Calculated properties

When Pt in an interstitial position (Pt_{i}) in Cu2O in #224 is calculated with r2SCAN with HSE06 band edges (remark: a lower state may be missing; a further charge may be stable), the only stable charge is 0.00 e.